Simulation summary

Calculations on Hf5Mg3N8 (R-3m) with r2SCAN yield a shear modulus of 167 GPa and a Young's modulus of 402 GPa. Calculations on Be2ZnO3 (Imm2) with HSE06 yield a calculated least direct gap of 5.18 eV, a density of 4.43 g/cm³ and an energy above competing phases of 69 meV/atom. With r²SCAN+rVV10, without spin-orbit coupling, averaged at 300 K, over all directions, we obtain for bismuth scandium oxide (R3c) a mean hole mass of 3.36 mₑ. Calculations on Ni7O8 (Fm-3m) with r²SCANh yield a volume of 9 Å³ per atom. Calculations on Al16Ba8O31 (C2) with r2SCAN yield a volume of 15 Å³ per atom. Calculations on AlZn2BiTe2 (P3m1) (start: r²SCAN, carriers: holes) with G₀W₀@r²SCAN, with spin-orbit coupling where it matters, at 300 K yield a density-of-states mass of the holes by G0W0 of 0.33 mₑ. Calculations on antimony mononitride (P63mc) with HSE06 yield a calculated least direct gap of 2.60 eV. Calculations on magnesium carbodiimide (R-3m) with DD-r²SCANH yield a calculated band gap of 6.6 eV. Calculations on NaF3 (P-3) with r2SCAN yield a density of 2.68 g/cm³ and a cohesive energy of 2.41 eV/atom. Calculations on Al2Ti2TaNbO12 (Cm) with r2SCAN yield a net magnetic moment of 0.0 μB per atom. With HSE06, we obtain for GdAlNb2O6 (C2) a calculated least direct gap of 2.44 eV and a calculated band gap with spin-orbit coupling of 2.32 eV. Calculations on CrLu2SbO7 (C2/c) with r²SCAN+U yield a shear modulus of 112 GPa and a Young's modulus of 281 GPa.